DFT results

| Formula | Space group | Case | Theory | Remark | Result | experimental value |
|---|---|---|---|---|---|---|
| EuO$_{6}$TaTi | No. 8 | - | r2SCAN | the magnetic order is undecided | net magnetization 0.67 Bohr magnetons per atom | - |
| B$_{5}$ReRu$_{4}$ | No. 38 | - | r2SCAN | - | signed distance to the hull of all other phases (positive above) 40 meV/atom; E$_{coh}$ 6.69 eV atom⁻¹; N(E$_{F}$) 0.31 per eV per atom | - |
| HLuMoO$_{5}$ | No. 14 | gap: HSE06, wavelength: 589, thickness: 500 | r2SCAN with independent particles and HSE06's gap, at long wavelengths | - | index of refraction n(λ → ∞) at the independent-particle level 2.04; long-wavelength birefringence in the independent-particle approximation 0.061 | - |
| (Br2)(NH3)2 | R-3m | - | vdW-DF2 | - | ΔH$_{f}$ -0.21 eV atom⁻¹ | (Br2)(NH3)2 (solid): formation enthalpy = -64.8 kcal/mol (298 K) |
| F$_{4}$Np | No. 221 | - | r2SCAN | the magnetic order is undecided | net magnetization 0.20 Bohr magnetons per atom | - |
| Ga$_{2}$PtYb | No. 63 | - | PBE | - | atomic volume 19.0 Å3/atom | - |
| CdNa$_{2}$S$_{4}$Si | No. 82 | - | HSEsol | - | computed direct band gap 4.06 eV; theoretical density 2.76 g cm⁻³; signed distance to the hull of all other phases (positive above) 18 meV/atom | - |
| CClTh | No. 12 | - | r2SCAN+rVV10 | - | atomic volume 21.7 Å3/atom | - |